With DFT-LDA, we obtain for Pb<sub>4</sub>Zn<sub>2</sub>S<sub>3</sub>Se<sub>3</sub> (space group P3m1) a formation enthalpy of -0.43 eV per atom.